PbZrS₃ (space group Pnma)
functional: HSE06 + spin-orbit coupling
intrinsic S at 900 K: -203 uV/K